Compound & Space group & Method & r²SCAN-calculated energy gap at 300 K [eV] & experiment \\
\hline
ZnCu₂SiS₄ & Pmn2₁ & DFT (r2SCAN) & 1.60 & optical gap = 3.25 eV (orthorhombic wurtz-stannite, optical band edge) \\